First-principles data

Within GGA-PBEsol, Mg$_{2}$Hg$_{2}$STe$_{3}$ [Pm] is found to have an energy relative to the composition-weighted average of Mg$_{4}$STe$_{3}$ and Hg$_{4}$STe$_{3}$ in their R3m forms of 10.77 meV/atom.
MgHg$_{7}$S$_{2}$Te$_{6}$ [Pm] was studied in r²SCAN0 (remark: doubtful: it includes the strain energy of another functional's geometry), where its energy relative to the composition-weighted average of Mg$_{4}$STe$_{3}$ and Hg$_{4}$STe$_{3}$ in their R3m forms equals -25.82 meV/atom.